Simulation summary

Q: What does PET-OMat-S (machine-learned potential) give for ZnCdTe2 [Pmc21]?
A: The formation energy from the elements is -0.46 eV per atom.

Q: What does r²SCAN+rVV10 give for Ti2Al [P-62m, hexagonal]?
A: The formation energy from the elements is -0.28 eV per atom.

Task: estimate the DFT-r2SCAN result for BaInP [P3m1].
Answer: formation energy from the elements -0.83 eV per atom

When C2HgN2S2 (thiocyanate, C2/m) is measured, the formation enthalpy is 48 kcal/mol, or 0.297 eV/atom (single crystal).
Q: What does DFT (LDA) give for C2HgN2S2 [P2_1/c, monoclinic] (remark: doubtful: it includes the strain energy of another functional's geometry)?
A: The formation energy from the elements is 0.27 eV per atom.

Task: estimate the DFT (LDA) result for BaSr5Ga6 [Cm, monoclinic] (remark: doubtful: it includes the strain energy of another functional's geometry).
Answer: formation energy from the elements -0.39 eV per atom

Task: estimate the DFT-HSE06 result for LaScCu2 [P4/mmm, tetragonal].
Answer: formation energy from the elements -0.18 eV per atom

Q: What does MACE-MPA-0 (machine-learned potential) give for Sr2IrH5 [I4mm]?
A: The formation energy from the elements is -0.64 eV per atom.

Task: estimate the SevenNet-0 (machine-learned potential) result for YRhInGa4 [P4/mmm].
Answer: formation energy from the elements -0.57 eV per atom